First-principles data

According to DFT (PBEsol), nickel monoxide (space group R$\bar{3}$m) has a highest spin moment of any atom of 1.266 μ_B. In experiments on it, the ordered moment is 2 μB (rhombohedral, for Ni, neutron diffraction).
According to DFT (PBEsol), HfVO$_{4}$ (space group Cmmm) (-1.5% (001) biaxial strain) has a calculated band gap of 0.00 eV.
At the GFN1-xTB (tight binding) level, Ga$_{4}$SnO$_{8}$ (space group C2/m) ((100) biaxial strain, ε$_{∥}$ = +4.5%, ε$_{⊥}$ = 0) shows a ΔE vs. the undeformed cell of 39.25 meV atom⁻¹ and an average in-plane normal stress (+ tensile, − compressive) of 10.95 GPa.
At the r2SCAN meta-GGA level, Fe$_{3}$Pt$_{4}$Ni$_{5}$ (space group Pmmm) (+1.2% [001] uniaxial strain) shows a density of electronic states g(E) within roughly 0.4 eV on either side of the Fermi level of 0.625 states/eV per atom, a spin polarisation near the Fermi level of -52.44 % and a highest spin moment of any atom of 3.354 μ_B.
According to DFT-LDA, 2H-WSe2 (space group P63/mmc) (+2% biaxial strain in the (0001) plane, other dimensions held) has a frequency of the lowest Γ-point optical mode (negative values denote imaginary frequencies) of 22.16 cm^-1.
At the PBE+D3 level, Sn$_{2}$Ge$_{3}$SiN$_{8}$ (space group C2) (+3.6% (001) biaxial strain) (remark: doubtful) shows a reciprocal of the direction-averaged inverse hole effective mass of 1.560 m_e.
According to SevenNet-l3i5 (machine-learned potential), Sr$_{2}$HfTiO$_{6}$ (space group Pmm2) has a frequency of the lowest Γ-point optical mode (negative values denote imaginary frequencies) of -153.3 cm^-1.
According to PET-OMAD-S (machine-learned potential), Na$_{2}$LiF$_{3}$ (space group P$\bar{3}$m1) (+1% (0001) biaxial strain) has a frequency of the lowest Γ-point optical mode (negative values denote imaginary frequencies) of 116.5 cm^-1.